Simulation summary

formula	space group	system	method	remark	result
NaAlSe2	I-42d	under uniaxial strain of -0.8% in the [110] direction	r²SCAN	-	hole mass (harmonic mean over directions) 0.640 m_e; energy relative to the unstrained cell 0.061 meV/atom; uniaxial stress, positive in tension -0.092 GPa
CaC4O4	I41/amd	+1.6% uniaxial strain along [100], other dimensions held	TM	doubtful	hole mass (harmonic mean over directions) 3.180 m_e
ordered Mg0.4Hg0.4Zn0.2Te	I-4m2	under biaxial strain of +1% in the (001) plane	PBEsol	-	mean electron mass 0.06 electron masses
A15 Mo3Pt	Pm-3n	at 20 GPa	HSE06	-	density of states within about 0.2 eV of the Fermi level 0.485 states/eV per atom